DFT results

Compound, Space group, Case, Functional, Remark, Result
Ir, #225, "random substitution of iridium by zinc, N_defects/N_sites = 2.9/100", PBEsol, -, shortest distance from Zn to the nearest Zn 2.67 Å; shortest distance from Zn to the nearest Ir 2.69 Å; shortest distance from Ir to the nearest Ir 2.67 Å
Aurivillius-phase SrBi2Ta2O9, Cmc21, interstitial Co, HSE06, a lower state may be missing; less sure for a partly filled d or f shell; the host's gap is unsure; this method missed its lab check, transition level above valence band (+4/+3) 0.98 eV; transition level below conduction band (+4/+3) 2.78 eV; transition level above valence band (+3/+2) 1.73 eV; transition level below conduction band (+3/+2) 2.03 eV; transition level above valence band (+2/+1) 2.81 eV; transition level below conduction band (+2/+1) 0.94 eV
a-GaZnO (Ga:Zn = 5:1), -, "Ga atom (bonded to 4 O; 3.61 Å from the defect) at an O vacancy (charge +2; the missing O was bonded to 4 Ga; nearest metals Ga at 2.0 Å, Ga at 2.1 Å, Ga at 2.3 Å, Ga at 2.4 Å and Ga at 3.6 Å)", r2SCAN, "not checked against measurements; a learned potential made the glass; without the cell's charged background, about 0.2 eV higher per unit of positive charge; with the core hole its sign may differ", initial-state Ga 1s binding-energy shift (relative to its element's mean in the defect-free film) -0.20 eV; initial-state Ga 1s binding-energy shift (relative to the same atom without the defect) -0.12 eV
"hydroxylated α-cristobalite SiO2(101) (single silanols, 4.9 OH/nm²)", -, "reaction O-NbF4* + H2O → O-NbF3(OH)* + HF (co-reactant's ligand exchange; following O-H* + NbF5 → O-NbF4* + HF; the grafted Nb is bonded to one O and one OH of the surface), computational cell spanning 1.63 nm^2", r²SCAN+rVV10, -, "highest occupied level of the slab (after the step, with any gaseous product gone, relative to vacuum) -8.30 eV; lowest unoccupied level of the slab (after the step, with any gaseous product gone, relative to vacuum) -3.96 eV; change in the cell's outward dipole (after the step, with any gaseous product gone, from the surface before the step) 0.11 e Å"
(2×1)-reconstructed Si(100) surface with each dimer capped by one OH and one H and all OH on the same side of the row, -, "band of the Si-H stretch of SiH bonded to three Si (2 modes per cell) at the reacting site before the step O-H* + O-MoO2Cl* → (O)2MoO2* + HCl (earlier: MoO2Cl2 binds at O-H and loses Cl as HCl), slab model with a cell area of 1.2 nm²", r²SCAN+rVV10, -, harmonic wavenumber of the band's lowest mode 2153 cm-1; harmonic wavenumber of the band's highest mode 2162 cm-1
carbon interstitial at the coincident-site interface joining NiAl(110) to the O-terminated α-quartz-type SiO2(0001) face, -, "1 solute per 1.74 nm², 15:8 surface unit cell match, twist angle 30°, SiO2 strain 2.9% and 0.8%", r2SCAN, "this method missed its lab check; an idealized interface, with no sites tried inside the SiO2; the partner has distorted; the fracture surfaces are metastable; the conductor would break within itself first; the bare oxygen-rich face may have a lower form", Rice-Wang change in the work of separation per solute atom (negative if embrittling) (solute on the NiAl fracture surface) -0.36 eV
the reaction Al(CH3)2ClI* → Al(CH3)2Cl* + I* on Al-terminated D023-ZrAl3(110), -, -, harmonic transition-state theory on rev-vdW-DF2, this method missed its lab check on barriers; the saddle is mainly another motion than the bond's breaking, "log10 of the forward rate constant in s⁻¹ (200 °C) 9.0; log10 of the forward rate constant in s⁻¹ (300 °C) 9.7; log10 of the forward rate constant in s⁻¹ (400 °C) 10.2; log10 of the backward rate constant in s⁻¹ (300 °C, per site at unit coverages) 5.1"
"amorphous mixed oxide of indium, gallium and zinc in the atomic proportions 1:1:2", -, "Zn atom (bonded to 4 O at 1.90 to 2.05 Å) (the lower in coupling of 2 such), melt-quench model no. 7, without defects", HSE06 on r²SCAN geometries, such values missed their lab check; a learned potential made the glass, quadrupole coupling C_Q of ⁶⁷Zn -22.6 MHz